DFT results

With r2SCAN meta-GGA, we obtain for Li2AgF4 [No. 15] an electrons per atom (filled shells, Ag 4d) of 9.3, a band centre from the valence band top (filled shells, Ag 4d) of -2.44 eV, an electrons per atom (filled shells, F 2p) of 5.7 and a band centre from the valence band top (filled shells, F 2p) of -2.84 eV.
Calculations on CaEu(CN2)Br2 [No. 8] with r2SCAN meta-GGA yield an electrons per atom (filled shells, N 2p) of 4.0, a band centre from the valence band top (filled shells, N 2p) of -5.89 eV, an electrons per atom (filled shells, Br 4p) of 5.5 and a band centre from the valence band top (filled shells, Br 4p) of -5.05 eV.